DFT results

According to r2SCAN+rVV10, the reaction O-Zr(NEtMe)3* + N2H4 → O-Zr(NEtMe)2(NHNH2)* + HNEtMe (co-reactant's ligand exchange; following O-H* + Zr(NEtMe)4 → O-Zr(NEtMe)3* + HNEtMe; the grafted Zr is bonded to one O and one OH of the surface) on α-cristobalite SiO2(101) with 4.9 single silanols per nm² (1.63 nm² cell) has a pre-reaction HOMO level of the slab relative to E_vac of -4.76 eV and a slab ε_LUMO referenced to the vacuum level (before reaction) of -1.18 eV. According to r2SCAN+rVV10, the reaction O-Ta(NMe2)4* + H2O → O-Ta(NMe2)3(OH)* + HNMe2 (co-reactant's ligand exchange; following O-H* + Ta(NMe2)5 → O-Ta(NMe2)4* + HNMe2; the grafted Ta is bonded to one O of the surface) on hydroxylated α-Al2O3(0001) with 15.3 bridging OH per nm² (computational cell spanning 1.37 nm^2) has a pre-reaction HOMO level of the slab relative to E_vac of -4.37 eV, a slab ε_LUMO referenced to the vacuum level (before reaction) of -1.15 eV and a transition-state shift in the cell's outward dipole with respect to the surface before the reaction step of -0.28 e Å. At the r2SCAN+rVV10 level, the reaction Ta-N-H* + TiCl4 → Ta-N-TiCl3* + HCl (next cycle's ligand exchange; following N-H* + TaCl5 → N-TaCl4* + HCl and then N-TaCl4* + NH3 → N-TaCl3(NH2)* + HCl and then N-TaCl3(NH2)* + NH3 → N-TaCl2(NH2)2* + HCl and then N-TaCl2(NH2)2* + NH3 → N-TaCl(NH2)3* + HCl and then N-TaCl(NH2)3* + NH3 → N-Ta(NH2)4* + HCl; the grafted Ta is bonded to one NH of the surface) on NH2/NH-terminated β-Si3N4(0001) (6.0 and 6.0 nm⁻², respectively) (computational cell spanning 1.50 nm^2) shows a pre-reaction HOMO level of the slab relative to E_vac of -4.36 eV, a slab ε_LUMO referenced to the vacuum level (before reaction) of -0.98 eV, a slab HOMO energy vs. vacuum after reaction (any gas-phase product removed) of -5.10 eV and a slab ε_LUMO referenced to the vacuum level (after the step, any evolved gas removed) of -3.62 eV.